DFT results

With G0W0 with spin-orbit coupling, we obtain for Ga3 H1 Se3 Si2 (No. 164) a calculated energy band gap of 2.37 eV.

Calculations on Ag1 O3 P1 (No. 19) (ISPIN = 1) with r²SCAN+rVV10 yield a calculated energy band gap of 2.65 eV.

With r²SCAN, we obtain for Al2 K1 Te4 Tl1 (No. 9) a calculated energy band gap of 2.04 eV.

With r²SCAN, we obtain for CaCd4Ge3 (P4/mmm) (no spin) a calculated energy band gap of 0.00 eV.

With HSE, we obtain for chalcopyrite CuAlSe₂ (No. 122) a calculated energy band gap of 2.28 eV. Experimentally, CuAlSe2 (I-42d) has a band gap of 2.7 eV (chalcopyrite, direct).

Calculations on Cu2SnS2 (P-3m1) with HSE yield a calculated energy band gap of 0.61 eV.

With r²SCAN, we obtain for O4 Sc1 Ta1 (No. 30) a calculated energy band gap of 4.15 eV.

With HSE06+D3, we obtain for Br1 I1 Pd1 (No. 31) a calculated energy band gap of 1.72 eV.

With GW (G₀W₀@r²SCAN), we obtain for BiAlTe (R-3m) (start: r²SCAN) a calculated energy band gap of 0.76 eV.

With r²SCAN, we obtain for Be1 Sc2 Tc1 (No. 225) a calculated energy band gap of 0.00 eV.

With HSE, we obtain for Na2 Po1 Te1 (No. 63) a calculated energy band gap of 1.66 eV.

Calculations on In1 K2 Lu1 Se4 (No. 166) with HSE yield a calculated energy band gap of 2.31 eV.